DFT results

compound  symmetry  theory  calculated band gap [eV]  experimental value
moganite (SiO2)  C2/c  an optimally tuned hybrid  10.19  SiO2 (phase not stated): band gap = 9.0 eV (300 K)
Nb3SBr6Cl  Cm  HSE06 hybrid DFT  1.61  -